Task: estimate the a learned potential (on structures that it relaxed and DFT didn't) result for cubic DyGaO₃ (Ia3̄) (ion: Cu, by: interstitial, directions: 1).
Answer: migration barrier for interstitial Cu along the easiest path, by a learned potential 0.97 eV

Q: What does a learned potential (on structures that it relaxed and DFT didn't) give for MgV2O4(OH)2 (Pnma) (ion: Cu, by: interstitial, directions: 1)?
A: The migration barrier for interstitial Cu along the easiest path, by a learned potential is 0.57 eV.

Task: estimate the a learned potential (on structures that it relaxed and DFT didn't) result for Mg6Ge9N16 (P1) (ion: Cu, by: interstitial, directions: 1).
Answer: migration barrier for interstitial Cu along the easiest path, by a learned potential 4.71 eV

Q: What does a learned potential (on structures that it relaxed and DFT didn't) give for hexagonal CdTiO₃ (P6₃/mmc) (ion: Cu, by: interstitial, directions: 1)?
A: The migration barrier for interstitial Cu along the easiest path, by a learned potential is 1.32 eV.

Task: estimate the a learned potential (on structures that it relaxed and DFT didn't) result for triclinic MgVO₃ (P1̄) (ion: Cu, by: interstitial, directions: 1).
Answer: migration barrier for interstitial Cu along the easiest path, by a learned potential 1.74 eV

Task: estimate the a learned potential (on structures that it relaxed and DFT didn't) result for triclinic Ni₈Cr₂O₁₁ (P1̄) (ion: Cu, by: interstitial, directions: 1).
Answer: migration barrier for interstitial Cu along the easiest path, by a learned potential 4.52 eV